Simulation summary

gaseous SiMeCl3⁺, doublet, cation of: trichloro(methyl)silane
functional: ωB97X-D3(BJ)
stockholder (Hirshfeld) charge on Si: 0.46 e
net Hirshfeld charge on the Me ligand: 0.33 e
Hirshfeld charge q(Cl) per atom: 0.07 e
Hirshfeld spin density on Si: 0.15
Hirshfeld spin on the Me ligand: 0.61
unpaired spin population on each chlorine from Hirshfeld analysis: 0.08

gaseous SiHFClBr, name: bromochlorofluorosilane
functional: ωB97X-D3(BJ)
stockholder (Hirshfeld) charge on Si: 0.41 e
stockholder (Hirshfeld) charge on H: -0.05 e
stockholder (Hirshfeld) charge on F: -0.19 e
stockholder (Hirshfeld) charge on Cl: -0.09 e
stockholder (Hirshfeld) charge on Br: -0.07 e

gaseous SiH2(OH)⁺, singlet, cation of: dihydrido(hydroxo)silicon
functional: ωB97X-D3(BJ)
stockholder (Hirshfeld) charge on Si: 0.89 e
charge from Hirshfeld population analysis on each terminal H bound to the central Si: 0.04 e
Hirshfeld charge on the hydroxyl group: 0.05 e

gaseous SiMeEt, name: ethyl(methyl)silicon
functional: ωB97X-D3(BJ)
stockholder (Hirshfeld) charge on Si: 0.22 e
net Hirshfeld charge on the Me ligand: -0.11 e
q_Hirshfeld(Et): -0.11 e

gaseous Si(NHMe)⁻, triplet, anion of: (methylamido)silicon
functional: ωB97X-D3(BJ)
remark: a ground state's spin is unsure; the ion is at best metastable
stockholder (Hirshfeld) charge on Si: -0.64 e
Hirshfeld charge on the methylamido ligand: -0.36 e
Hirshfeld spin density on Si: 1.73
Hirshfeld spin population on the methylamido ligand: 0.27

gaseous Si(CF3)3⁻, singlet, anion of: tris(trifluoromethyl)silicon
functional: ωB97X-D3(BJ)
stockholder (Hirshfeld) charge on Si: -0.09 e
Hirshfeld charge on each trifluoromethyl ligand: -0.30 e

gaseous SiMe2(tBu), name: (tert-butyl)dimethylsilicon
functional: ωB97X-D3(BJ)
stockholder (Hirshfeld) charge on Si: 0.26 e
sum of Hirshfeld atomic charges within each CH3 ligand: -0.09 e
tBu group charge (Hirshfeld): -0.08 e
Hirshfeld spin density on Si: 0.74
Hirshfeld spin population of each methyl group bound to the central atom: 0.08
Hirshfeld spin population on the tert-butyl ligand: 0.10

gaseous SiF2(NMe2), name: (dimethylamido)difluorosilicon
functional: ωB97X-D3(BJ)
stockholder (Hirshfeld) charge on Si: 0.43 e
Hirshfeld charge q(F) per atom: -0.20 e
sum of Hirshfeld atomic charges in the dimethylamido ligand: -0.04 e
Hirshfeld spin density on Si: 0.70
unpaired spin population on each fluorine from Hirshfeld analysis: 0.07
dimethylamido ligand spin population from Hirshfeld analysis: 0.16

gaseous SiCl3(acac)⁻, doublet, anion of: (acetylacetonato)trichlorosilane
functional: ωB97X-D3(BJ)
stockholder (Hirshfeld) charge on Si: 0.39 e
least positive chlorine partial atomic charge (Hirshfeld): -0.32 e
max. Hirshfeld charge on one Cl atom: -0.23 e
Hirshfeld partial charge on the acetylacetonate (acac) group: -0.61 e
Hirshfeld spin density on Si: 0.02
unpaired spin population on each chlorine from Hirshfeld analysis: 0.00

gaseous SiF4(NHMe2)⁺, doublet, in loosely held pieces, cation of: (dimethylamine)tetrafluorosilicon
functional: ωB97X-D3(BJ)
stockholder (Hirshfeld) charge on Si: 0.71 e
least positive fluorine partial atomic charge (Hirshfeld): -0.17 e
max. Hirshfeld charge on one F atom: -0.15 e
Hirshfeld spin density on Si: 0.00
unpaired spin population on each fluorine from Hirshfeld analysis: 0.00

gaseous SiMe2(OtBu)⁺, singlet, cation of: (tert-butoxo)dimethylsilicon
functional: ωB97X-D3(BJ)
stockholder (Hirshfeld) charge on Si: 0.71 e
sum of Hirshfeld atomic charges within each CH3 ligand: 0.10 e
OtBu Hirshfeld charge: 0.11 e

gaseous SiHF2I, name: difluoroiodosilane
functional: ωB97X-D3(BJ)
stockholder (Hirshfeld) charge on Si: 0.46 e
stockholder (Hirshfeld) charge on H: -0.05 e
Hirshfeld charge q(F) per atom: -0.19 e
stockholder (Hirshfeld) charge on I: -0.04 e

gaseous SiH3(nBu)⁺, doublet, cation of: butylsilane
functional: ωB97X-D3(BJ)
stockholder (Hirshfeld) charge on Si: 0.50 e
minimum Hirshfeld atomic charge among terminal H atoms on the central Si: -0.03 e
maximum Hirshfeld charge q of an individual terminal H on the central Si atom: -0.01 e
Hirshfeld charge on the butyl ligand: 0.56 e
Hirshfeld spin density on Si: 0.20
lowest Hirshfeld spin on a single terminal H at the Si centre: 0.01

gaseous SiF3(OCH2CF3)⁻, doublet, anion of: trifluoro(2,2,2-trifluoroethoxy)silane
functional: ωB97X-D3(BJ)
remark: the ion is at best metastable
stockholder (Hirshfeld) charge on Si: 0.24 e
minimum Hirshfeld atomic charge among terminal F atoms on the central Si: -0.30 e
maximum Hirshfeld charge q of an individual terminal F on the central Si atom: -0.28 e
Hirshfeld charge on the 2,2,2-trifluoroethoxo ligand: -0.36 e
Hirshfeld spin density on Si: 0.71
lowest Hirshfeld spin on a single terminal F at the Si centre: 0.03

gaseous SiF(NCO), name: fluoro(isocyanato)silicon
functional: ωB97X-D3(BJ)
stockholder (Hirshfeld) charge on Si: 0.40 e
stockholder (Hirshfeld) charge on F: -0.20 e
Hirshfeld charge on the isocyanato ligand: -0.20 e

gaseous Si(OMe)2(OEt)⁺, singlet, cation of: ethoxodimethoxosilicon
functional: ωB97X-D3(BJ)
stockholder (Hirshfeld) charge on Si: 0.82 e
Hirshfeld charge per OMe ligand: 0.05 e
Hirshfeld fragment charge of the ethoxido ligand: 0.08 e

gaseous SiBr(OMe)3⁻, doublet, anion of: bromotrimethoxysilane
functional: ωB97X-D3(BJ)
remark: the ion is at best metastable
stockholder (Hirshfeld) charge on Si: 0.33 e
stockholder (Hirshfeld) charge on Br: -0.51 e
lowest charge on any coordinated methoxy group from Hirshfeld population analysis: -0.29 e
max. Hirshfeld charge per OMe ligand: -0.27 e
Hirshfeld spin density on Si: 0.55
Hirshfeld spin density on Br: 0.21

gaseous SiH2(NiPr2), name: (diisopropylamido)dihydridosilicon
functional: ωB97X-D3(BJ)
stockholder (Hirshfeld) charge on Si: 0.18 e
charge from Hirshfeld population analysis on each terminal H bound to the central Si: -0.08 e
Hirshfeld charge on the diisopropylamido ligand: -0.02 e
Hirshfeld spin density on Si: 0.68
Hirshfeld Nα − Nβ for each terminal H on the central Si: 0.06
Hirshfeld spin population on the diisopropylamido ligand: 0.20

gaseous SiI(OMe)2, name: iododimethoxosilicon
functional: ωB97X-D3(BJ)
stockholder (Hirshfeld) charge on Si: 0.36 e
stockholder (Hirshfeld) charge on I: -0.11 e
Hirshfeld charge per OMe ligand: -0.13 e
Hirshfeld spin density on Si: 0.62
Hirshfeld spin density on I: 0.19
Hirshfeld α − β electron population on each methoxo ligand: 0.09

gaseous SiH2(nPr), name: dihydrido(propyl)silicon
functional: ωB97X-D3(BJ)
stockholder (Hirshfeld) charge on Si: 0.21 e
charge from Hirshfeld population analysis on each terminal H bound to the central Si: -0.08 e
Hirshfeld charge on the propyl ligand: -0.05 e
Hirshfeld spin density on Si: 0.82
Hirshfeld Nα − Nβ for each terminal H on the central Si: 0.05
Hirshfeld spin population on the propyl ligand: 0.09

gaseous Si(OMe)3(OPh), name: trimethoxy(phenoxy)silane
functional: ωB97X-D3(BJ)
stockholder (Hirshfeld) charge on Si: 0.56 e
Hirshfeld charge per OMe ligand: -0.13 e
Hirshfeld charge on the phenoxo ligand: -0.17 e

gaseous SiH2Ph⁻, singlet, anion of: dihydrido(phenyl)silicon
functional: ωB97X-D3(BJ)
stockholder (Hirshfeld) charge on Si: -0.27 e
charge from Hirshfeld population analysis on each terminal H bound to the central Si: -0.15 e
Hirshfeld charge on the phenyl ligand: -0.43 e

gaseous SiF3(hfac)⁺, doublet, rearranged, cation of: trifluoro(hexafluoroacetylacetonato)silane
functional: ωB97X-D3(BJ)
stockholder (Hirshfeld) charge on Si: 0.74 e
Hirshfeld spin density on Si: 0.01

gaseous SiN⁻, singlet, anion of: silicon mononitride
functional: ωB97X-D3(BJ)
stockholder (Hirshfeld) charge on Si: -0.31 e
stockholder (Hirshfeld) charge on N: -0.69 e